First-principles data

GGA-PBEsol gives CsInC₂S₆ (R-3, No. 148) a cell volume per atom of 25.8 Å³ per atom.